First-principles data

When Sn3Ge2Te6 (space group R-3m) is calculated with r2SCAN+rVV10, the wavelength (dip in reflectance) is 450 nm and the reflectance (dip in reflectance) is 61 %.

We ran r2SCAN on ordered Mg0.5Zn1.5IrGe (space group P3m1) and found that its wavelength (dip in reflectance) is 500 nm and its reflectance (dip in reflectance) is 45 %.